Simulation summary

Crystal & Space group & System & Theory & Result & experiment \\
\hline
Ba24RhSn7O40 (barium rhodium tin oxide) & I-4 & - & r2SCAN & calculated density 5.90 g/cm3; energy above the convex hull of competing phases 99 meV atom⁻¹; cohesive energy 5.15 eV/atom & - \\
Fe2CrAl intermetallic & Fm-3m & - & r2SCAN & calculated density 6.57 g/cm3; energy above the convex hull of competing phases 178 meV atom⁻¹; cohesive energy 4.10 eV/atom; total DOS at the Fermi energy 0.60 per eV per atom & - \\
La2Ni3 intermetallic & P2_1/c & treated as non-magnetic & r2SCAN & calculated density 7.94 g/cm3; cohesive energy 4.63 eV/atom; total DOS at the Fermi energy 0.856 per eV per atom & - \\
Ho2Ni2Si & C2/c & - & r2SCAN & calculated density 9.12 g/cm3; energy above the convex hull of competing phases 12 meV atom⁻¹; total DOS at the Fermi energy 0.57 per eV per atom & - \\
stannite Cu2ZnGeSe4 & - & - & r2SCAN & calculated density 5.54 g/cm3; energy above the convex hull of competing phases 8 meV atom⁻¹; cohesive energy 3.34 eV/atom & density = 5.48 g/cm³ (stannite, pycnometry) \\
CoRu5Al6 intermetallic & Cmmm & - & r2SCAN & calculated density 7.73 g/cm3; energy above the convex hull of competing phases 8 meV atom⁻¹; cohesive energy 5.49 eV/atom; total DOS at the Fermi energy 0.72 per eV per atom & - \\
Ba2S3 & I41md & - & r²SCAN+rVV10 & calculated density 4.33 g/cm3; energy above the convex hull of competing phases 39 meV atom⁻¹; cohesive energy 4.69 eV/atom & density = 4.13 g/cm³ (single crystal, X-ray density, X-ray diffraction) \\
PtSbSe & P2_13 & - & r²SCAN+rVV10 & calculated density 10.21 g/cm3; energy above the convex hull of competing phases 14 meV atom⁻¹; cohesive energy 4.35 eV/atom; total DOS at the Fermi energy 0.42 per eV per atom & - \\
Ga2GeS & I-42d & - & r²SCAN+rVV10 & calculated density 4.65 g/cm3; energy above the convex hull of competing phases 15 meV atom⁻¹; cohesive energy 3.67 eV/atom & - \\
Pt9Ag17Si (platinum silver silicide) & R3m & - & r2SCAN & calculated density 13.57 g/cm3; energy above the convex hull of competing phases 67 meV atom⁻¹; cohesive energy 3.94 eV/atom; total DOS at the Fermi energy 0.32 per eV per atom & - \\
Cu3As & I-43d & - & PBEsol & calculated density 8.22 g/cm3; energy above the convex hull of competing phases 15 meV atom⁻¹; total DOS at the Fermi energy 0.21 per eV per atom & density = 8 g/cm³ (cubic) \\
MgAg2Au intermetallic & I4/mmm & - & r2SCAN & calculated density 10.45 g/cm3; energy above the convex hull of competing phases 40 meV atom⁻¹; cohesive energy 2.98 eV/atom; total DOS at the Fermi energy 0.27 per eV per atom & - \\
CeRuRh intermetallic & Imma & - & r2SCAN & calculated density 10.72 g/cm3; energy above the convex hull of competing phases 45 meV atom⁻¹; cohesive energy 5.74 eV/atom; total DOS at the Fermi energy 1.26 per eV per atom & - \\
La4Ga2O9 (lanthanum gallium oxide) & P2_1/c & - & PBEsol & calculated density 5.79 g/cm3; energy above the convex hull of competing phases 0 meV atom⁻¹ & - \\
Mn2FeGe (manganese iron germanide) & F-43m & - & r2SCAN & calculated density 7.68 g/cm3; energy above the convex hull of competing phases 88 meV atom⁻¹; cohesive energy 3.80 eV/atom; total DOS at the Fermi energy 0.59 per eV per atom & - \\
HfNiGe (hafnium nickel germanide) & Pnma & - & r²SCANh & calculated density 11.38 g/cm3; energy above the convex hull of competing phases 49 meV atom⁻¹ & - \\